Calculations on SiH₃Cl* dissociation to SiH₂Cl* + H* on the (111) face of Si-terminated NiSi₂ carrying 1.7 PF₃ per nm² (surface cell area 1.15 nm²) with harmonic transition-state theory on optB88-vdW//rev-vdW-DF2 (remark: the same calculation in rev-vdW-DF2 missed its lab check on clean surfaces' barriers; an adsorbed state may be short-lived) yield a log10 of the backward rate constant in s⁻¹ (300 °C, per site at unit coverages) of -0.7. Calculations on the reaction WH2Cp2* + H* → WHCp2* + H2* on W(110) with optB88-vdW//rev-vdW-DF2 (remark: the same calculation in rev-vdW-DF2 missed its lab check; an adsorbate's ring lies on the surface, and has nearly left its metal; the barrier may be far too high, as the path may not begin at the reactant's lowest pose) yield an activation barrier from the separately adsorbed reactants of 1.88 eV. Calculations on an O atom (bonded to 1 In, 1 Ga and 1 Zn; 2.54 Å from the defect) at an O vacancy holding two H (charge 0; as two H on metals; the missing O was bonded to 2 In, 1 Ga and 1 Zn; nearest metals Zn at 1.7 Å, Ga at 2.0 Å, In at 2.8 Å, In at 2.8 Å and In at 3.2 Å) in amorphous In-Ga-Zn oxide (In:Ga:Zn = 3:2:1) with r²SCAN (remark: not checked against measurements; a learned potential made the glass; includes a lasting rearrangement of the glass; with the core hole its sign may differ) yield an initial-state O 1s binding-energy shift (relative to its element's mean in the defect-free film) of 0.34 eV and an initial-state O 1s binding-energy shift (relative to the same atom without the defect) of 0.04 eV. Calculations on antimony replacing zinc in zinc-blende ZnTe (most stable geometry for each charge state) with HSE06 (remark: not checked against measurements) yield a lowest principal value of the elastic dipole (positive if it expands the crystal) (charge 0) of 5.0 eV, a middle principal value of the elastic dipole (positive if it expands the crystal) (charge 0) of 8.0 eV and a highest principal value of the elastic dipole (positive if it expands the crystal) (charge 0) of 8.0 eV. Calculations on atomic Si adsorbed on Si-terminated MnP-type RhSi(011) (axes b < a < c) precovered with 12.6 Si per nm² (surface cell area 1.58 nm²) with rev-vdW-DF2 (remark: the surface itself rearranges; the search may have missed a lower arrangement of the layer) yield a net Bader charge on the adsorbate of 0.02 e, a work function change on adsorption of 0.05 eV and a highest harmonic wavenumber of the adsorbate of 294 cm-1. With RPBE on rescaled r2SCAN geometries, we obtain for a freestanding 1.11-nm-thick (001)-oriented thin film of Al₃Hf [I4/mmm] (D0₂₂ structure, 5 atomic layers, Al-terminated on both faces, 300 K, current along [110]) (remark: not checked against measurements) a ballistic conductance per width of 6.70 G₀/nm, a ballistic conductance per cross-sectional area of 0.463 ×10¹⁵ S/m², a ratio to the bulk's ballistic conductance per area of 1.02 and a ratio to the bulk's conductivity (at the same constant relaxation time) of 0.700. Calculations on MeOH adsorbed on bare amorphous Al2O3 (coverage 0.90 per nm², reacted: split into CH3O (on Al) and H (on O), 1 O-H bond opened) with rev-vdW-DF2//r2SCAN+rVV10 (remark: not checked against measurements; one small patch, and a learned potential made the glass; other products may be lower) yield a reactive adsorption energy from the gas (negative if exothermic) of -2.05 eV. Calculations on the reaction Zn(CH3)2(g) → ZnCH3* + CH3* (dissociative adsorption; ZnCH3 goes to the Sb atom and CH3 to the Ga atom) at two bonded surface atoms (bare Ga and bare Sb) on clean GaSb(110) surface (1.58 nm² surface cell) with HSE06-D3(BJ)//r2SCAN+rVV10 (remark: not checked against measurements) yield an adsorption energy before reaction (negative if bound) of -0.85 eV and a reaction energy (from the separated reactants to the product) of -1.43 eV.